DFT results

PBEsol on rescaled r2SCAN geometries run on LiNbO₃ (space group R3c, no. 161), cleavage fracture on (101̄1) planes, LiNbO3-type structure, a corrugated cut whose sides interlock by 0.60 Å, with O outermost on both sides (remark: not checked against measurements; may depend on the slab's thickness; this cut was chosen for its relaxed work, and a flat one may break fewer bonds) finished: unrelaxed cleavage energy (total for both faces) = 4.38 J m-2
r2SCAN+rVV10 on r2SCAN geometries run on TiSi₂ (space group Cmcm, no. 63), cleavage fracture on (100) planes, C49 structure, axes a < c < b, a cut that shares one atomic plane's atoms between the two sides, with 1 Ti and 1 Si per cell outermost on one side and 1 Ti and 3 Si per cell on the other (remark: not checked against measurements; r2SCAN probably overstates the clean faces' magnetism; this cut was chosen for its relaxed work, and a flat one may break fewer bonds) finished: unrelaxed cleavage energy (total for both faces) = 4.99 J m-2, ideal cleavage strength (rigid separation, estimated at the opening where the r2SCAN stress peaks) = 31.3 GPa
RPBE on rescaled r2SCAN geometries run on TiC (space group Fm3̄m, no. 225), cleavage fracture on (210) planes, cut between atomic planes 0.97 Å apart, with Ti and C outermost on both sides (remark: not checked against measurements) finished: unrelaxed cleavage energy (total for both faces) = 5.74 J m-2, ideal cleavage strength (rigid separation, estimated at the opening where the r2SCAN stress peaks) = 39.2 GPa
RPBE on rescaled r2SCAN geometries run on CoAl (space group Pm3̄m, no. 221), cleavage fracture on (111) planes, cut between atomic planes 0.81 Å apart, with Al outermost on one side and Co on the other (remark: not checked against measurements; alternating moments, which are left out, would lower it) finished: unrelaxed cleavage energy (total for both faces) = 5.17 J m-2, ideal cleavage strength (rigid separation, estimated at the opening where the r2SCAN stress peaks) = 31.5 GPa